Calculated properties

At the RPBE//r2SCAN+rVV10 level, the etch step *CuBr + *Br → CuBr2(g) (the Cu is an adatom, and takes Br from the terrace) on Cu(111) bearing 4.6 terrace Br per nm² (0.88 nm² slab cell) (remark: not checked against measurements) shows a reaction energy (to the adsorbed products, before desorption) of -0.39 eV and a reaction energy (to the adsorbed product in its lowest form found) of -0.58 eV.